First-principles data

Crystal & System & Theory & Remark & Result \\
\hline
α-cristobalite SiO2(101) surface with 4.9 single silanol groups per nm² & surface O atom (bonded to H and Si, and to W of the adsorbate; donating an H bond to O; 0.1 Å below the adsorbate-free surface's top heavy atom) beside the adsorbed product of the step O-WCl4* + H2O → O-WCl3(OH)* + HCl (earlier: WCl5 binds at O-H and loses Cl as HCl), adsorbed at a surface density of 0.61 × 10¹⁴ per cm² & r2SCAN+rVV10 & the product may have lower forms & bond distance R(O–H) 0.98 Å; bond distance R(O–Si) 1.68 Å; oxygen–tungsten bond distance to the adsorbate 2.30 Å; H-bond distance between its own H and the accepting O atom 1.99 Å \\
amorphous Al2O3 with 7.2 OH per nm² & surface O atom (bonded to H, and to C of the adsorbate; 0.2 Å below the adsorbate-free surface's top heavy atom) beside reacted CF2 (turned into CH2F2O (with H2O from the slab, with no bond to the surface)), coverage 0.90 per nm² & r2SCAN+rVV10 & one small patch, and a learned potential made the glass; the surface is metastable, as it has a lower form; other products may be lower & bond distance R(O–H) 0.97 Å; oxygen–carbon bond distance to the adsorbate 1.37 Å \\